Compound	Space group	Case	Method	Remark	Result
monoclinic ordered Hf$_{0.5}$Ti$_{0.5}$GeSi	C2	(100) surface plane, film 8.8 angstroms in thickness	optB86b-vdW	-	density of states within about 0.2 eV of the Fermi level 0.513 states/eV per atom
Mn6Fe6Ga2AsP	I-42m	-	DFT (PBEsol)	-	volume 11.4 Å³/atom
B2 AgCd	-	(110) surface plane, film 9.4 angstroms in thickness	PW91	doubtful: it includes the strain energy of another functional's geometry	surface energy 0.72 J/m2
trigonal KAgBr$_2$	P$\bar{3}$m1	-	PBE+D3	-	mean electronic relative permittivity 3.665; long-wavelength refractive index (mean over directions) 1.914; birefringence (extraordinary less ordinary index) -0.082